At the r²SCAN level, the Σ29 (423)[11-2] symmetric tilt grain boundary in rock-salt TiN (remark: not checked against measurements) shows a W_sep (work of separation) of 3.20 J m-2.